Computed values

* Ti2MnPt2PdAl2 (space group P-4m2, No. 115), neutral Vac(Al), relative to the pure elements, supercell of 32 atoms: GGA-PBEsol E_form 2.76 eV
* Ta4FePt intermetallic (space group P4/mcc, No. 124), (101) slab, slab thickness = 7.9 Å: SCAN+rVV10 work function 4.48 eV
* Pt4Cu intermetallic (space group R-3m, No. 166), (10-11) slab, slab thickness = 7.1 Å: r²SCAN specific surface energy 2.01 J m-2
* Bi3SbP4S4 (space group P1): r2SCAN+D3(BJ) directionally averaged hole effective mass (harmonic mean) 0.358 m_0
* Hf6NbSn2 intermetallic (space group P31m, No. 157), neutral Vac(Hf) (11-fold site), calculated in a cell of 27 atoms: r²SCAN average DOS within approximately ±0.4 eV of the Fermi level 0.714 states/eV per atom
* barium indium gallium oxide Ba2InGaO5 (space group Ima2, No. 46), Cd(Ga), 1 out of 4: r²SCAN (remark: doubtful: the moment doesn't fit the electron count, so bands are partly filled on this k-mesh) calculated largest spacing between adjacent energy levels near the Fermi level 2.179 eV, calculated energy of the lowest unoccupied state relative to the highest occupied state 0.000 eV
* CdZn5S5Se (space group Cm, No. 8), neutral Vac(Zn) (site 4 of 5), relative to the pure elements, supercell of 36 atoms: rMS-RPBEl (remark: doubtful: it includes the strain energy of another functional's geometry) E_form 3.91 eV
* P4N6O (space group Pnnm), (010) surface, 10.3 Å film: r²SCAN E_vac − E_VBM 6.82 eV
* Ti5IrGa2 intermetallic (space group I4/mmm, No. 139): HISS average DOS within approximately ±0.4 eV of the Fermi level 0.496 states/eV per atom
* silver copper fluoride AgCuF6 (space group C2, No. 5): PBEsol+DMFT calculated band gap E_g 0.00 eV
* TiSnS2Se2 (space group Imm2, No. 44), (110) slab, slab thickness = 10.2 Å: GGA-PBEsol E_vac − E_VBM 5.83 eV
* sodium thallium niobium oxide Na2TlNbO4 (space group I-42m, No. 121), (100) slab, slab thickness = 5.9 Å: HSE calculated band gap E_g 3.97 eV
* strontium niobium oxide Sr6NbO8 (space group Fm-3m, No. 225), neutral Vac(O) (6-fold site), calculated in a cell of 30 atoms: HISS (remark: doubtful: the run may have ended in a false, metastable or unconverged electronic or spin state) average DOS within approximately ±0.4 eV of the Fermi level 0.273 states/eV per atom
* rhombohedral LaNiO3, Y(La), 1 out of 8: WC average DOS within approximately ±0.4 eV of the Fermi level 0.380 states/eV per atom, spin polarization ratio near the Fermi energy -20.42 %, total spin magnetic moment of the cell 3.874 μB, largest on-site spin moment 0.409 μB
* potassium copper hydride KCuH2 (space group I-42d, No. 122), Mg(Cu), 1 out of 8: MS1 largest on-site spin moment 0.033 μB
* nickel germanide NiGe4 (space group P4/nbm, No. 125): LDA (remark: doubtful: it includes the strain energy of another functional's geometry) formation enthalpy -0.06 eV atom⁻¹